DFT results

* C$_{16}$H$_{15}$BrN$_{2}$O (P$\bar{1}$, triclinic): r2SCAN+rVV10 EFG V$_{zz}$ (O) -14.7 ×10²¹ V/m², O-site field-gradient asymmetry parameter 0.42, magnitude of C$_{Q}$(O) 9.07 MHz, highest ν$_{NQR}$(O) 2.64 MHz, EFG V$_{zz}$ (Br) 73.2 ×10²¹ V/m², Br-site field-gradient asymmetry parameter 0.10
* Be$_{13}$Tb (Fm$\bar{3}$c, cubic): r2SCAN real part of the dielectric function at 633 nm 3.4, ε$_{2}$ at 633 nm 17
* Ag$_{2}$Na$_{3}$Sn$_{4}$ (C2/m, monoclinic): r2SCAN mean Bader basin volume V$_{Bader}$ of Na 9.8 Å³, mean Bader basin volume V$_{Bader}$ of Ag 29.8 Å³, mean Bader basin volume V$_{Bader}$ of Sn 34.4 Å³
* Al$_{12}$IrMg$_{16}$ (R3m, rhombohedral): r2SCAN N(E$_{F}$) 0.32 per eV per atom
* Ba2Cd(OH)6 (P21/c): r2SCAN cell volume per atom 11.4 A^3/atom
* ordered Mg$_{0.5}$Zn$_{0.5}$Al (I4/mmm, tetragonal): r2SCAN perceptual lightness L* 94, CIE a* -1, b* value -2, CIELAB chroma 2
* Mn3Nb6O11 (P-3m1): r2SCAN+U electron occupation of the 3d subshell per manganese atom 5.2, Mn 3d-band center vs. VBM (occupied states) -3.89 eV, electron occupation of the 4d subshell per niobium atom 3.3, Nb 4d-band center vs. VBM (occupied states) -3.18 eV, electron occupation of the 2p subshell per oxygen atom 5.0, O 2p-band center vs. VBM (occupied states) -5.47 eV
* ZrTi6Pb4 (R-3m): r2SCAN magnetic moment per atom 0.00 μ_B/atom
* K$_{2}$LaS$_{4}$U (P2/m, monoclinic): r2SCAN+rVV10 energy above the hull (EAH) 5 meV/atom, cohesive energy E$_{c}$ 5.03 eV atom⁻¹, theoretical density 4.34 g/cm^3, formation energy with SOC -1.971 eV atom⁻¹
* AgBiCsRb (P2$_{1}$/m, monoclinic): r2SCAN+rVV10 shifted to the HSE06 gap theoretical absorption onset relative to the band gap 0.29 eV, direct optical absorption onset E$_{onset}$ at 10 μm⁻¹ 2.19 eV, direct optical absorption coefficient α at λ = 589 nm 5.2 per μm, limiting efficiency of a 0.5-micrometre-thick solar cell based on the direct absorption spectrum 22.3 %
* Al$_{2}$Hf$_{6}$Pt (P$\bar{6}$2m, hexagonal): r2SCAN shortest Hf–Pt distance 2.69 Å, shortest Hf–Al distance 2.94 Å
* AlMn$_{3}$Ru$_{4}$ (Pmmm, orthorhombic): r2SCAN enthalpy of formation -0.28 eV atom⁻¹